Simulation summary

optB88-vdW predicts that the (100) surface of CuBiS2 [Fdd2] (7.6 Å film) has a theoretical electronic band gap of 1.09 eV. As measured, bulk CuBiS2 (Pnma) has a band gap of 1.65 eV.